Simulation summary

r²SCAN ΔSCF on r²SCAN+rVV10 geometries gives an O atom (in HHfI2O; bonded to H and Hf, and to Hf of the surface) of the adsorbed product of the step O-HfI3* + H2O → O-HfI2(OH)* + HI (earlier: HfI4 binds at O-H and loses I as HI) on monoclinic HfO2(-111) hydroxylated to 2.3 bridged and 2.3 terminal OH groups/nm² (coverage 0.76 per nm²) (remark: not checked against measurements; the product may have lower forms) an oxygen 1s core-electron binding energy shift (ΔCEBE) from O bonded to 2 H in gaseous H2O of -2.98 eV, an initial-state O 1s chemical shift referenced to O bonded to 2 H atoms in the free H2O molecule of 0.42 eV and an O 1s core-level shift minus its initial-state part, relative to O bonded to 2 H in gas-phase H2O of -3.40 eV.

transition-state theory on ωB97M-V//r²SCAN+rVV10 predicts that the reaction SiHCl3(g) + H* → SiHCl2* + HCl(g) (exchange with a surface group; the two bonds swap partners) at a surface Si atom on Si(001)-(2×1)-H surface (2.36 nm² cell) (remark: not checked against measurements) has a log rate (base 10, s⁻¹ per free site) with the gas at 1 Torr as the initial state, at 400 °C of -11.4, a log rate (base 10, s⁻¹ per free site) with the gas at 1 Torr as the initial state, at 600 °C of -8.2, a log rate (base 10, s⁻¹ per free site) with the gas at 1 Torr as the initial state, at 800 °C of -6.2, a log rate (base 10, s⁻¹ per free site) with the gas at 1 Torr as the initial state, at 1000 °C of -4.8, a log10(k/s⁻¹) from the adsorbed state at 400 °C of -2.9 and a log10(k/s⁻¹) from the adsorbed state at 600 °C of 0.7.

RPBE gives pseudomorphic Ti on Nb(100) (remark: the same calculation in r2SCAN+rVV10 missed its lab check on wetting) a ΔE per atom for adding monolayer 1 from unstrained bulk metal (< 0 for wetting) of -0.44 eV, an energy per atom to add ML 2, referenced to strain-free bulk metal of 0.20 eV, an energy per atom to add ML 3, referenced to strain-free bulk metal of 0.09 eV, a Δγ = (E_ML/sub − E_sub − N E_bulk)/A of -0.64 J m⁻², a mean adatom binding energy in the first ML, gas-phase atom reference (positive = bound) of 5.26 eV and an energy change per atom on swapping the first monolayer with the substrate's outermost layer of 0.59 eV.

DFT-HSE06 gives the (Ge_Si–V_C) defect complex in 4H-SiC (4H polytype, charge +1, spin 1/2, on the hexagonal site of Si and the quasi-cubic site of C, about Cs symmetry, nucleus: C with 3 Si at 1.87 to 1.88 Å and 1 Ge at 1.95 Å, 3.75 Å from the atom with the most spin, mean of 2 alike) a principal ¹³C hyperfine coupling constant of smallest magnitude of 19.0 MHz, a middle principal component of the carbon-13 HFC tensor (ordered by magnitude) of 19.2 MHz, a principal ¹³C hyperfine coupling constant of largest magnitude of 31.1 MHz and a part of the ¹³C hyperfine constant a_iso due to core-electron spin polarization of -3.89 MHz.

DFT-r2SCAN gives a Cl_i center in zincblende InP in F-43m, cubic (in the lowest form on its migration path) (remark: this method missed its lab check) a relaxation volume for q = +1, E_F at the VBM of 26.0 Å^3 and a defect relaxation volume in charge state +1 at E_F = E_CBM of 39.7 Å^3.

DFT-r2SCAN gives boron-doped wurtzite GaN (25% of cation sites) (stress-free, one quasi-random Ga36B12N48 cell) (remark: not checked against measurements) an open-circuit LA velocity along c, v_L^D of 8.39 km s⁻¹.

PBE0-D3(BJ)//ωB97X-D3(BJ) predicts that dissociative electron ionisation of isolated Ir(OH)3 (products: Ir(OH)2, OH⁺, 2 e⁻) (remark: not checked against measurements; a ground state's spin is unsure) has a thermodynamic energy threshold E_thr at 0 K of 16.20 eV.

r²SCAN with semicore states predicts that an O atom (bonded to 4 Zn at 1.97 to 2.07 Å) in amorphous indium gallium zinc oxide with an atomic ratio of In:Ga:Zn = 1:1:4 (defect-free, quenched sample 3) (remark: such values missed their lab check; a learned potential made the glass; the sign means little, as η is near 1) has an oxygen-17 quadrupolar coupling C_Q of 3.30 MHz.

harmonic transition-state theory on RPBE//rev-vdW-DF2 gives the reaction CHCHO* → CHCO* + H* on Cu(111) a log₁₀ of the forward rate constant k_f (s⁻¹) at 200 °C of 6.1, a log₁₀ of the forward rate constant k_f (s⁻¹) at 300 °C of 7.5, a log₁₀ of the forward rate constant k_f (s⁻¹) at 400 °C of 8.5 and a log10 k_b (s⁻¹ per site, unit coverages) at 300 °C of 6.0.

HSE06 (partly with r²SCAN force constants) + T-matrix and Boltzmann transport predicts that a Mg_Sn center in rutile SnO2 (charge -2, no free-carrier scattering, 1e20 defects/cm³) (remark: the same calculation in r2SCAN missed its lab check on dopants that give free carriers; the defect's scattering is probably a little low) has a mean defect-induced phonon scattering rate at 1.5 THz of 0.91 ns⁻¹, a mean defect-induced phonon scattering rate at 2 THz of 2.8 ns⁻¹, a mean defect-induced phonon scattering rate at 3 THz of 18 ns⁻¹, a mean defect-induced phonon scattering rate at 4 THz of 51 ns⁻¹, a mean defect-induced phonon scattering rate at 6 THz of 92 ns⁻¹ and a mean defect-induced phonon scattering rate at 8 THz of 79 ns⁻¹.

DD-RSH-CAM predicts that a Sn_C center in B4C in Cm, monoclinic (on the 2a site with 6 B neighbours at a mean 1.74 Å) has a nearest-neighbour Sn–B distance, charge state +1 of 1.92 angstrom, an off-center distance of the Sn dopant, charge state +1 of 0.38 angstrom, a nearest-neighbour Sn–B distance, charge state 0 of 1.93 angstrom, an off-center distance of the Sn dopant, charge state 0 of 0.33 angstrom, a nearest-neighbour Sn–B distance, charge state -2 of 1.98 angstrom and an off-center distance of the Sn dopant, charge state -2 of 0.45 angstrom.

B2GP-PLYP-D3(BJ)//ωB97X-D3(BJ) gives the gas-phase dissociative ionization e⁻ + HfF2Cl2 → HfF2Cl⁺ + Cl + 2 e⁻ (remark: not checked against measurements) a thermodynamic energy threshold E_thr at 0 K of 13.24 eV.

PBE0-D3(BJ) predicts that the gas-phase reaction Hf(iBu)(OMe)3 → Hf(OMe)3 + iBu (remark: not checked against measurements) has a ΔH_diss(298 K) of the bond of 292.8 kJ mol⁻¹ and a molar reaction entropy Δ_rS_m at 298 K and 1 bar of 226 J/(mol K).

DFT-HSE06 predicts that an O atom (bonded to 2 Si at 1.65 Å with an angle of 116°; 3.9 Å from the defect's centre; 4.2 Å into the amorphous SiO2 from the interface) at a Si dangling bond (backed by three C) with added F (charge 0; 0.5 Å into the amorphous SiO2 from the interface) in a stack of SiO2 on 4H-SiC(1-100) (remark: one small model of the interface) has a ground-state IAO charge of O of -0.92 e.

r²SCAN+rVV10 predicts that the reaction O-H* + Ru(EtCp)(dmpd) → O-Ru(EtCp)* + Hdmpd (Ru(EtCp)(dmpd) = (2,4-dimethylpentadienyl)(ethylcyclopentadienyl)ruthenium) on native copper oxide modeled as Cu2O(100) with 5.6 bridging OH nm⁻² (1.43 nm² cell) (remark: this method missed its lab check on barriers; the saddle may be that of another motion) has a TS energy relative to separated reactants of 0.00 eV.

r²SCAN ΔSCF on r²SCAN+rVV10 geometries gives an O atom (in C5O5W; bonded to C, and to Ru of the surface; O-C 1.21 Å, O-surface Ru 2.28 Å) of reacted W(CO)6 (split into C5O5W (on Ru) and CO (on Ru)) on bare (0001)-oriented ruthenium surface (coverage 0.99 per nm²) (remark: its lab check passed, but had no case like this; other products may be lower) an O 1s BE (vs. E_F, one-point calibration to experiment) of 531.31 eV.

r²SCAN+rVV10 gives Hf0.5Zr0.5O2, antipolar o-phase (Pbca), Ca on 3.12% of cation sites, 1.56% of O sites vacant for charge compensation and another 1.56% of O sites vacant without compensation (stress-free, one quasi-random Zr16Hf15CaO62 cell) an effective coordination number of oxygen of 3.4 and a mean bond length at O sites of 2.136 angstrom.

r²SCAN+rVV10 predicts that the etch step *Ga + *OH + HF(g) + H2O(g) → *Ga-F + H2O(g) + H2O(g) (HF turning OH into H2O, with H2O as the proton's relay) on slab of GaN(10-10) with one OH adsorbed at each top-layer Ga site and one H at each top-layer N site (0.99 nm² cell) has a Ga-F distance at the transition state (a bond that the reaction forms) of 2.57 Å, a O-H distance at the transition state (a bond that the reaction forms, shorter of two) of 1.14 Å, a O-H distance at the transition state (a bond that the reaction forms, longer of two) of 1.21 Å, a scissile F–H bond length in the transition structure of 1.20 angstrom, a scissile O–H bond length in the transition structure of 1.20 angstrom and a scissile O–Ga bond length in the transition structure of 1.91 angstrom.

scalar-relativistic r²SCAN predicts that a pair of neutral H and Li atoms in vacuum (lowest electronic state found, spin-unrestricted) has a spin-squared expectation value ⟨S²⟩ at 0.6 Å of 0.00, a spin-squared expectation value ⟨S²⟩ at 0.7 Å of 0.00, a spin-squared expectation value ⟨S²⟩ at 0.8 Å of 0.00, a spin-squared expectation value ⟨S²⟩ at 0.9 Å of 0.00, a spin-squared expectation value ⟨S²⟩ at 1 Å of 0.00 and a spin-squared expectation value ⟨S²⟩ at 1.1 Å of 0.00.

ωB97M-V//r²SCAN+rVV10 gives the reaction HfCl4 → HfCl3* + Cl* at a full inhibitor layer of aniline (bound by aniline → C6H6N* + H*; 1.4 per nm²), less one molecule per cell, on dehydrated a-SiO2 (1.4 free OH nm⁻², strained and exposed Si) (1.45 nm² cell) (remark: not checked against measurements; one patch of a glass that a learned potential made; the slab has a lower form) a TS energy relative to separated reactants of -1.01 eV, a surface reaction barrier starting from the adsorbed state of 0.45 eV, a shift of the transition-state energy by the inhibitor, inhibited less uninhibited surface, each at its best site of 0.06 eV and an E(adsorbed products) − E(separated reactants) of -3.32 eV.

r²SCAN+rVV10 predicts that the band of the Mo-O stretch of O bonded to two Al and Mo (mixed with the skeletal bend at Al bonded to six O; one mode per cell) at the reacting site after the step O-H* + MoOCl4 → O-MoOCl3* + HCl on hydroxyl-covered (0001) face of alpha-Al2O3 with 15.3 bridged OH groups/nm² (1.4 nm² cell) (remark: such values missed their lab check in r2SCAN+rVV10; the product may have lower forms; less sure, as it couples to atoms that were held) has a harmonic frequency ω of 746 cm⁻¹.

r²SCAN+rVV10 predicts that the reaction MoO2Br2 → MoO2Br2* (in which the surface's Si-N bond parts) at a full inhibitor layer of acetylacetone (enol) (bound by Hacac + NH2* → C5H7O2* + NH3; 3.4 per nm²), less one molecule per cell, on amorphous Si3N4 with 4.3 NH2 and 4.3 NH per nm² (1.16 nm² cell) (remark: not checked against measurements; an unconfirmed saddle; its edge-sharing tetrahedra may be unusually reactive; one patch of a glass that a learned potential made; the slab has a lower form) has a TS energy relative to separated reactants of 1.03 eV, a surface reaction barrier starting from the adsorbed state of 2.04 eV and a shift of the transition-state energy by the inhibitor, inhibited less uninhibited surface, each at its best site of 1.30 eV.

r²SCAN+rVV10//rev-vdW-DF2 predicts that CHCHCHCHCCCHCH adsorbed on Si-terminated IrSi(011) (axes b < a < c) (remark: the same calculation in rev-vdW-DF2 missed its lab check) has a formation energy w.r.t. CH4(g) + H2(g) of 10.03 eV.

ωB97M-V//ωB97X-D3(BJ) predicts that the gas-phase dissociation SiF3(OtBu) → SiF2(OtBu) + F (remark: not checked against measurements) has a dissociation energy at 0 K of 7.08 eV.